Crystal, Space group, Case, Theory, Remark, Result
oxygen vacancy (V_O) in low-density amorphous InGaZnO4 (ρ = 5.53 g/cm³), -, "168-atom model no. 2, EF = E_CBM, chemical potential from ½O2", HISS, a learned potential made the glass; not checked against measurements, "E_form,min + E_mig (long-range), charge +2 5.10 eV"
F at the Σ5 (001) twist grain boundary in bcc Mo, -, 1.01 solute atoms per nm², r2SCAN, this method missed its lab check, energy change on moving the solute from its most stable bulk Mo site to the most stable segregation site (negative if bound) -2.46 eV
amorphous In2O3, -, "In atom (bonded to 5 O; to 6 O without the defect; 2.59 Å from the defect) at an O vacancy (charge +2; the missing O was bonded to 4 In; nearest metals In at 2.3 Å, In at 2.5 Å, In at 2.5 Å, In at 2.6 Å and In at 3.1 Å)", HSE06 on r2SCAN geometries, "such values missed their lab check, which had only other elements; a learned potential made the glass", ¹¹⁵In NMR quadrupolar coupling parameter C_Q 163 MHz
"W(CO)6 adsorbed on hydroxylated α-Al2O3(0001), with 15.3 bridging OH per nm²", -, "coverage 0.73 per nm², intact", HSE06-D3//r2SCAN+rVV10, not checked against measurements, adsorption energy E_ads (negative = exothermic) -0.57 eV
porous organosilicate glass (SiCOH) with a CH3:Si ratio of 2:3 (Si27C18O45H54 model), -, "reaction Si-O + NH3 → Si-NH2 + H-O of one molecule with one Si-O bond, one bond chosen as representative, 1.62 Å long, coordination 3 O + 1 C at the attacked Si and 2 Si at the leaving O, angle at that O 141°", PBE0-D3(BJ) on r2SCAN+rVV10 geometries, the same calculation in r2SCAN+rVV10 missed its lab check on reaction energies; the glass is a bond-switching model, reaction energy relative to the gas-phase molecule and the pristine glass (negative = exothermic) 0.60 eV
tantalum nitride (TaN), P-6m2, "unsupported 1.3-nm-thick nanosheet with (0001) faces, made, 9-layer slab, Ta-terminated on both sides", PBEsol on rescaled r2SCAN geometries, functionals differ widely on its moments, Fermi-level DOS per atom 0.318 states/(eV atom)
amorphous Si3N4 with 4.3×10¹⁴ cm⁻² NH2 and 4.3×10¹⁴ cm⁻² NH, -, "reaction N-H* + Hf(NMe2)4 → N-Hf(NMe2)3* + HNMe2 (Hf(NMe2)4 = tetrakis(dimethylamido)hafnium) at a full inhibitor layer of pivalic acid (bound by tBuCOOH + NH2* → C5H9O2* + NH3; 3.4 per nm²), less one molecule per cell,, supercell area 1.16 nm², p_gas = 10 Pa", transition-state theory on rev-vdW-DF2//r2SCAN+rVV10, not checked against measurements; its edge-sharing tetrahedra may be unusually reactive; one patch of a glass that a learned potential made; the slab has a lower form; with estimated vibrations, "activation energy for reaction out of the adsorbed state from the Arrhenius equation at 250 °C 2.70 eV; log10 k_fwd (k_fwd in s⁻¹, adsorbed reactant) at 250 °C -17.4; log10 of the reverse rate constant in s⁻¹ at 250 °C 10.4; log10 γ (γ = reaction probability per collision) at 250 °C -30.7"
tantalum silicide (TaSi2), P6222, "Mg in solid solution, rich limits from the elemental reference phases or the onset of spontaneous vacancy formation, neglecting secondary compound phases", PBEsol on r2SCAN geometries, not checked against measurements, "equilibrium interstitial diffusion activation energy Q in the Ta-rich limit, measured from its lowest-energy site 5.72 eV; equilibrium interstitial diffusion activation energy Q in the Si-rich limit, measured from its lowest-energy site 5.45 eV"
perovskite-phase BaTiO3 with 1 yttrium and 1 tantalum co-substituted for titanium in every 8 formula units, -, "most stable arrangement identified, unstressed, Cm (No. 8), pseudo-cubic frame a ≤ b ≤ c, mechanically clamped monodomain at 0 K", LDA, "the same calculation in r2SCAN+rVV10 missed its lab check; the cell is polar, so this may be a frozen ferroelectric's response", smallest eigenvalue of the static dielectric tensor 26.2; second-largest eigenvalue of the total (electronic + ionic) dielectric tensor 76.5; maximum static dielectric eigenvalue ε_max 93.6
"Si(NHSiH3)2(NH2)-NHSiH3 + H3PO4 reaction in water (Si–N bond breaking, silicon nitride cluster model)", -, "3 additional explicit H₂O, etchant at 1 mol L⁻¹, associative reaction path", ωB97M-V/C-PCM//B3LYP-D4, this method missed its lab check, "ΔG of the reactant complex vs. separated reactants (25 °C) -5.6 kJ mol⁻¹; free energy of the Si–O bond-forming transition state TS1 relative to the isolated reactants at 25 °C 30.7 kJ mol⁻¹; Gibbs energy change from the separated reactants to the first intermediate (adduct) at 25 °C -14.3 kJ mol⁻¹; relative Gibbs energy of TS2 (hydrogen transfer, 25 °C, separated reactants as zero) -9.6 kJ mol⁻¹; ΔG(separated reactants → adduct Int2) at 25 °C -9.6 kJ mol⁻¹; ΔG‡ for Si-N bond cleavage via TS3 measured from the separated reactants at 25 °C 3.8 kJ mol⁻¹"
P on the Al site at the coincidence interface between RuAl(110) and Ti-terminated TiN(111), -, "one impurity atom per 1.64 nm², near-coincidence match of 13:21 surface cells, in-plane rotation 11.3°, misfit accommodated by straining TiN 1.7% and -1.2%", r2SCAN, "not checked against measurements; an idealized interface, with no sites tried inside the TiN; the conductor would break within itself first", "free-surface segregation energy (substitutional, bulk RuAl reference, solute on the RuAl fracture face, negative = binding) -0.66 eV"
"SiO2 (amorphous, dried, strained and exposed Si, free OH: 1.4/nm²)", -, "C atom (bonded to 2 H, C and N; one of 3 alike) of intact adsorbed NEt3, θ = 0.69 nm⁻²", r2SCAN+rVV10, "one small patch, and a learned potential made the glass; the surface is metastable, as it has a lower form", bond length d(C-H) 1.09 Å; C–C bond length 1.52 Å; bond length d(C-N) 1.52 Å; z − z(top heavy atom of the adsorbate-free surface) 0.6 Å